DFT results

Ga2Ag2SeSTe2 (space group C2), +0.5% biaxial strain in the (001) plane / r²SCAN / mean atomic volume: 26.7 A^3/atom
TlAgCs2Cl2F4 (space group I4/mmm) / r²SCANh / mean atomic volume: 23.4 A^3/atom